[PBEsol] In3Ga3N4Sb2 in Cm, +3% biaxial strain in the (100) plane: mean in-plane stress, positive in tension = 3.222 GPa
[LDA] rutile SnO₂, biaxial ε_∥ = +2%, (001) plane: mean in-plane stress, positive in tension = 5.879 GPa
[WC] Cs₂AgSbI₆ in P4/mmm, No. 123, biaxial ε_∥ = +1.2%, (100) plane: mean in-plane stress, positive in tension = 0.442 GPa
[optB86b-vdW] TaNbC in P-3m1, -1.5% biaxial strain in the (11-20) plane: mean in-plane stress, positive in tension = -7.636 GPa
[PBEsol] indium copper oxide (InCu₇O₄) in C2/m, No. 12, biaxially strained by -3% in the (100) plane, cell otherwise fixed: mean in-plane stress, positive in tension = -6.803 GPa
[PBE+D3(BJ)] Hg₂Sb₂Te₅ in P3̄m1, No. 164, biaxial ε_∥ = +1%, (0001) plane: mean in-plane stress, positive in tension = 0.570 GPa
[PBE] cubic GeTe in Fm3̄m, No. 225, biaxial ε_∥ = +3%, (001) plane: mean in-plane stress, positive in tension = 3.568 GPa
[PBEsol] Ge₂SiN₄ in Cc, No. 9, biaxial ε_∥ = -1.5%, (010) plane: mean in-plane stress, positive in tension = -6.975 GPa
[PBEsol] intermetallic AgCu₂Sn in Amm2, No. 38, biaxial ε_∥ = +0.75%, (100) plane (remark: doubtful): mean in-plane stress, positive in tension = 0.818 GPa
[SevenNet-l3i5 (machine-learned potential)] YPd3N2I2 in Cc, -4.5% biaxial strain in the (001) plane: mean in-plane stress, positive in tension = -1.141 GPa
[vdW-DF-cx] rhombohedral RbGeI₃, biaxial ε_∥ = -1.5%, (101̄0) plane: mean in-plane stress, positive in tension = -0.452 GPa
[PBEsol] marcasite-type FeP₂ in Pnnm, No. 58, biaxially strained by +4.5% in the (001) plane, cell otherwise fixed: mean in-plane stress, positive in tension = 20.23 GPa